Computed values

W(110) with a single adatom, reaction W* + CO(g) → W(CO)* at the added W atom (originally bonded to 4 W), 1.77 nm² cell | rev-vdW-DF2//r²SCAN+rVV10 (remark: not checked against measurements; a state may be metastable) | energy change on ligand uptake: -2.15 eV
non-crystalline In-Zn oxide of metal composition In:Zn = 2:1, In atom (bonded to 6 O; 3.72 Å from the defect) at interstitial H (charge -1; as H on metal; nearest metals Zn at 1.6 Å, Zn at 2.4 Å, In at 2.7 Å, In at 3.3 Å and In at 3.4 Å) | r2SCAN (remark: such values missed their lab check, which had only other elements; a learned potential made the glass; usually not the lowest form at this charge) | ¹¹⁵In quadrupole coupling C_Q (eQV_zz/h): -165 MHz | EFG asymmetry parameter η: 0.49
gas-phase reaction of GaF<sub>3</sub> with (CH<sub>3</sub>)<sub>3</sub>CNH<sub>2</sub> to form Ga((CH<sub>3</sub>)<sub>3</sub>CNH)F<sub>2</sub> by proton transfer and HF elimination | collision-limit rate theory on ωB97M-V//ωB97X-D3(BJ) (remark: this method missed its lab check on rates; no saddle was found, and the real rate may be far lower; the pair may be trapped as a complex) | log10 of an upper bound on the high-pressure-limit rate coefficient in cm³ molecule⁻¹ s⁻¹ at 100 °C: -12.5 | log10 of an upper bound on the high-pressure-limit rate coefficient in cm³ molecule⁻¹ s⁻¹ at 200 °C: -11.9 | log10 of an upper bound on the high-pressure-limit rate coefficient in cm³ molecule⁻¹ s⁻¹ at 300 °C: -11.6 | log10 of an upper bound on the high-pressure-limit rate coefficient in cm³ molecule⁻¹ s⁻¹ at 400 °C: -11.3
intermediate of the gas-phase ligand exchange Rh(MeCp)(chd) + Al(CH3)3 → Rh(CH3)(chd) + Al(MeCp)(CH3)2, singlet, with both the old and the new bonds; chd: 1,3-cyclohexadiene | ωB97X-D3(BJ) | S − S(separated reactants) at 298 K and 1 bar: -198.3 J/(mol K) | Rh···Al separation in the additional bonding contact between the reactants: 2.60 Å | order of the additional rhodium-aluminum bond between the two reacting species from Mayer analysis: 0.24 | overall charge on the first reactant's atoms by Hirshfeld (stockholder) partitioning: 0.22 e
aqueous-phase Si–C scission by OH⁻ in the SiF<sub>3</sub>-CH<sub>2</sub>CH<sub>2</sub>SiH<sub>3</sub> cluster model of SiC or SiCO, 3 further explicit waters, etchant at 1 mol/L, an alternative to the lowest path found, associative path | ωB97M-V/C-PCM//B3LYP-D4 (remark: this method missed its lab check; rough, as a constrained structure stands in for a saddle) | maximum Gibbs energy rise from the reactants or any minimum to a later transition state at 25 °C: 144.4 kJ mol⁻¹
dissociation of adsorbed SiIN(CH<sub>3</sub>)<sub>2</sub> to adsorbed N(CH<sub>3</sub>)<sub>2</sub> and SiI on Si-terminated HfSi(210) (lattice constants b < c < a) | optB88-vdW//rev-vdW-DF2 (remark: not checked against measurements) | reaction energy with each species adsorbed separately: 0.44 eV
C-doped tetragonal (P42/nmc) HfO<sub>2</sub> with C on 1.56% of anion sites and charge-compensating O vacancies on 1.56% of O sites, stress-free, Hf32CO62 cell | PBEsol (remark: the same calculation in r2SCAN+rVV10 missed its lab check; the tetragonal cell is distorted, and is tetragonal only on average; the cell is held, and may deform if free; functionals disagree widely) | mean strain-clamped static permittivity, electronic plus ionic: 45.4 | lowest principal static κ at fixed strain: 20.1 | middle eigenvalue of the static dielectric tensor at fixed strain: 52.2 | largest principal low-frequency dielectric constant, clamped (fixed strain): 63.7
Ni(CO)(ads) on NiAl(100) with Al termination | rev-vdW-DF2 | d(Ni_ads–Al_surf), shortest: 2.33 Å | shortest Ni-Ni bond length at the adsorbate/surface interface: 2.57 Å | r(Ni–C) within the adsorbate: 1.75 Å | r(C–O) within the adsorbate: 1.16 Å
Sc-doped GaSb (F-43m, 5.5×10²⁰ cm⁻³, 3.12% of Ga sites substituted), periodic array of neutral dopants, at the undoped r2SCAN+rVV10 lattice, no spin-orbit coupling | r2SCAN (remark: the same calculation in HSE06 missed its lab check) | calculated change in the gap between the host-like VBM and CBM on doping: 0.130 eV
sulfur vacancy with an added hydrogen atom near the interface of amorphous HfO<sub>2</sub> deposited on monolayer WS<sub>2</sub>, 1.5 Å into the monolayer WS2 from interface 1 | HISS (remark: one site in one model; shallow levels aren't counted; the passivant doesn't stay bonded at the defect; its depth differs with its charge) | energetically favoured charge state with the Fermi level at the valence-band maximum of single-layer WS<sub>2</sub>: 1 e | thermodynamically stable charge state q at E<sub>F</sub> = E<sub>c</sub> of monolayer WS<sub>2</sub>: -1 e
amorphous mixed oxide of indium, gallium and zinc in the atomic proportions 2:3:1, defect-free, quenched sample 6 | LAK ΔSCF on r²SCAN geometries (remark: such values missed their lab check; a learned potential made the glass) | change in the mean O 1s − In 3d binding energy difference relative to crystalline In<sub>2</sub>O<sub>3</sub>: 0.24 eV | change in the average O 1s − Ga 2p binding energy difference relative to crystalline β-Ga<sub>2</sub>O<sub>3</sub>: -0.25 eV | change in the mean O 1s − Zn 2p binding energy difference relative to crystalline ZnO: -0.32 eV
pristine tantalum (110) substrate, surface Ta atom (bonded to 10 Ta, and to 2 F and S of the adsorbate; 0.1 Å above the adsorbate-free surface's top heavy atom) beside reacted SF6 (split into FS (on Ta) and 5 × F (on Ta)), coverage 0.81 per nm² | r²SCAN ΔSCF on r²SCAN+rVV10 geometries (remark: its lab check passed, but had no case like this; other products may be lower) | binding energy of the Ta 4f7/2 photoemission line (zero at the Fermi level, calibrated using one measured line): 22.75 eV | Ta 4f7/2 core-level shift with respect to the substrate line: 1.18 eV | initial-state term of ΔE<sub>B</sub>(Ta 4f7/2) relative to the substrate line: 1.32 eV | ΔBE_final(Ta 4f7/2) vs. substrate peak: -0.14 eV